Computed values

compound & space group & case & functional & remark & result \\
\hline
SrHgSn & P6_3mc & DFT-r2SCAN optimised crystal structure & LAK & its Fermi surface is small, so slight doping could change this greatly & Fermi velocity averaged over the Fermi surface 6.45 ×10⁵ m/s \\
low-density a-InGaZnO4 (ρ = 5.53 g/cm³) & - & O atom (bonded to 1 In, 1 Ga and 2 Zn; 3.47 Å from the defect) at interstitial H (charge +1; as a hydroxyl; nearest metals Zn at 2.4 Å, Zn at 2.5 Å, Zn at 2.7 Å, In at 3.1 Å and Ga at 3.4 Å) & r2SCAN & such values missed their lab check; a learned potential made the glass; includes a lasting rearrangement of the glass & electric quadrupole coupling constant C_Q of the O-17 nucleus -3.33 MHz; η_Q 0.64 \\
gaseous ZrCl(OEt) & - & name: chloro(ethoxo)zirconium & ωB97M-V without VV10//ωB97X-D3(BJ) & a ground state's spin is unsure & molecular dipole moment 3.25 D \\
AlN(10-10), with one OH on each top Al and one H on each top N, after replacing 1.1 OH per nm² by F & - & 0.93 nm² slab cell & r2SCAN+rVV10 & from a provisional projection; the starting surface has a lower form & initial-state average ICOHP of the back bonds to N left unbroken, for surface Al that gains 1 added F neighbors -5.43 eV; final-state average ICOHP of the unbroken back bonds to N of surface Al atoms having 1 added F neighbors -5.52 eV \\
NH2/NH-terminated amorphous Si3N4 (4.3 NH2/nm², 4.3 NH/nm²) & - & reaction [CHO2]* + MoCl5 → Cl* + [CHO2]MoCl4 at a full inhibitor layer of HCOOH (bound by HCOOH + NH2* → CHO2* + NH3; 4.3 per nm²), less one molecule per cell,, in-plane cell area 1.16 nm² & r2SCAN+rVV10 & not checked against measurements; its edge-sharing tetrahedra may be unusually reactive; one patch of a glass that a learned potential made; the separated products may be too high; the slab has a lower form & overall reaction energy, separated reactants to separated products 0.13 eV \\
Ti–In pair (neutral atoms, isolated) & - & lowest-energy state found, with respect to the isolated atoms & scalar-relativistic r2SCAN & not checked against measurements; r2SCAN's free Ti atom has a configuration that isn't the lowest in CCSD(T) & interaction energy at a separation of 1.6 Å 13.87 eV; interaction energy at a separation of 1.8 Å 5.985 eV; interaction energy at a separation of 2 Å 1.820 eV; interaction energy at a separation of 2.2 Å -0.204 eV; interaction energy at a separation of 2.4 Å -1.093 eV \\
Ge–O bond-breaking reaction in aqueous OH⁻ etching of SiGe oxide, modeled by the Ge(OH)3-OSi(OH)3 cluster & - & 1 M etchant, 3 more waters treated explicitly, associative channel & ωB97M-V/SMD//B3LYP-D4 & this method missed its lab check; the change with temperature is unreliable & activation free energy at 80 °C (largest rise from the reactants or any earlier minimum) 32.1 kJ/mol; decadic logarithm of the Eyring–Polanyi rate per bond in s⁻¹ at 80 °C with etchant at 1 mol dm⁻³ 8.1 \\
α-cristobalite SiO2(101) with 4.9 single silanols per nm² & - & N atom (in C10H23MoN3; bonded to 2 C and Mo) of the adsorbed product of the step O-Mo(NtBu)2(NMe2)* + O → O-Mo(NtBu)2(NMeCH2)* + OH (earlier: Mo(NtBu)2(NMe2)2 binds at O-H and loses NMe2 as HNMe2), coverage 0.61 per nm² & r2SCAN on r2SCAN+rVV10 geometries & the product may have lower forms & ground-state QTAIM charge of N -1.31 e; Q_Bader of N (final state, incl. core-hole charge) -1.24 e; change in adsorbate Bader electron population from the ground state to the core-hole state (overestimates electron transfer) 0.17 \\
MoO2F2 + HI → MoO(OH)F2I (addition, gas phase) & - & - & ωB97X-D3(BJ) & - & interatomic distance of the former H–I bond in the product 3.21 Å; Mayer bond index for the cleaved H-I bond in the product 0.00; length of the newly formed Mo–I bond in the product 2.65 Å; Mayer bond order (MBO) of the newly formed Mo–I bond in the product 1.11; length of the newly formed H–O bond in the product 0.97 Å; Mayer bond order (MBO) of the newly formed H–O bond in the product 0.94 \\
fully oxygen-covered TiN(111), with the O adatoms extending the N sublattice and a third of them carrying H & - & surface Ti atom (bonded to 3 O, and to O and 2 Cl of the adsorbate; 1.1 Å above the adsorbate-free surface's top heavy atom) beside intact adsorbed MoOCl4, surface coverage 1.08 nm⁻² & r2SCAN+rVV10 & an idealized termination; a bond of the surface opens & shortest Ti–O bond length 1.95 Å; d_max(Ti–O) 2.29 Å; distance from surface Ti to the bonded O atom of the adsorbate 1.91 Å; shortest surface–adsorbate Ti–Cl distance 2.39 Å; maximum Ti–Cl bond distance to the adsorbate 2.55 Å \\
amorphous InGaZnO_x (In/Ga/Zn molar ratio 5/1/3) & - & O atom (bonded to 2 In and 1 Zn at 1.90 to 2.14 Å), quenched structure 4, no defects & HSE06 on r2SCAN geometries & such values missed their lab check; a learned potential made the glass & electric quadrupole coupling constant C_Q of the O-17 nucleus 4.74 MHz \\
H adatom on Rh(111) precovered with 6.0 N atoms per nm² & - & slab cell with a surface area of 1.01 nm² & RPBE//rev-vdW-DF2 & the same calculation in rev-vdW-DF2 missed its lab check on clean surfaces; the layer rearranges into a lower form than its reference & formation energy E_f with respect to gaseous H2 -0.19 eV; ΔE_ads relative to the clean surface (positive = weaker adsorption) 0.19 eV \\
interstitial O in amorphous In-Ga oxide (In:Ga = 1:2) & - & at a site where it rests at charge 0 as a peroxide ion, with O bonded to Ga at 1.90 Å, Ga at 2.05 Å, and O bonded to Ga at 1.97 Å, Ga at 2.01 Å, Fermi level at the conduction band minimum, against ½O2 & HSE06 (relaxed in HSE06) & a learned potential made the glass; not checked against measurements, and a related check on crystals missed; one site in one model; includes a lasting rearrangement of the glass & formation energy in charge state 0 1.30 eV \\
Si(111) with an overlayer of SiO2 & - & Si atom (bonded to 3 O at 1.61 to 1.65 Å and 1 Si at 2.45 Å; 1.2 Å from the defect's centre; 5.4 Å into the amorphous SiO2 from the interface) at an O vacancy (charge 0; 5.6 Å into the amorphous SiO2 from the interface) in a stack & HSE06 & one small model of the interface & silicon partial atomic charge (IAO scheme, ground state) 1.41 e \\
Rh6Sn5B2 & P-62m & r2SCAN structure & HSE06 & - & ballistic conductance per unit area across the (0001) plane 0.346 ×10¹⁵ S/m²; ballistic conductance per unit area across the (10-10) plane 0.305 ×10¹⁵ S/m²; ballistic conductance per unit area across the (11-20) plane 0.313 ×10¹⁵ S/m²; ballistic conductance per unit area across the (10-11) plane 0.323 ×10¹⁵ S/m² \\
H-terminated Si(110) & - & reaction Si3H8(g) + H* → Si2H5* + SiH4(g) (exchange with a surface group; the molecule's Si atom gives one of its own H atoms to the leaving group, and takes the surface's) at a surface Si atom, in-plane supercell area 1.25 nm² & r2SCAN+rVV10 & - & zero-point energy correction to the activation energy from the adsorbed state -0.03 eV; ZPE contribution to the saddle-point energy relative to the separated reactants -0.01 eV; zero-point energy correction to the adsorption energy before reaction 0.03 eV; ΔE_ZPE of the overall reaction, from separated reactants to separated products 0.00 eV \\